Simulation summary

* cubic Ge1 Si7 (space group P$\bar{4}$3m): r2SCAN meta-GGA m$_h$* along the heaviest direction 0.31 mₑ, energy separation between the highest and second-highest valence bands at the VBM k-point 0.00 eV, minimum splitting between the top two valence bands near the VBM 0.00 eV, magnitude of the exchange splitting of the valence band edge 0.00 eV
* monoclinic Au1 O8 Rb1 Se2 (space group C2/m): r2SCAN meta-GGA (remark: or more) m$_h$* along the heaviest direction 50 mₑ
* tetragonal Ag1 In1 Mg2 Te4 (space group I$\bar{4}$2m): r²SCAN+rVV10 m$_h$* along the heaviest direction 0.83 mₑ, energy separation between the highest and second-highest valence bands at the VBM k-point 0.00 eV, minimum splitting between the top two valence bands near the VBM 0.00 eV, magnitude of the exchange splitting of the valence band edge 0.00 eV
* Cd2Ge2AsP3 (space group C2): r2SCAN meta-GGA m$_h$* along the heaviest direction 0.52 mₑ, energy separation between the highest and second-highest valence bands at the VBM k-point 0.22 eV, minimum splitting between the top two valence bands near the VBM 0.15 eV, magnitude of the exchange splitting of the valence band edge 0.00 eV